Calculated properties

## cubic La-Sn compound La4Sn3 (I-43d, no. 220), Al(Sn) center, site fraction 1/12
DFT-PBEsol results
density of states within about 0.4 eV of the Fermi level: 0.788 states/eV per atom

## TiV3Ru8Ni4 (I4/mmm)
DFT-PBEsol results
density of states within about 0.4 eV of the Fermi level: 0.853 states/eV per atom
shear modulus (Hill average): 136.2 GPa
Young's modulus (Hill average): 351.2 GPa
highest zone-centre vibration of the computed cell: 262.9 cm⁻¹
energy of mixing from VRu2Ni and TiRu2Ni in the P4/mmm structure: -2.337 meV/atom
Poisson's ratio (Hill average): 0.289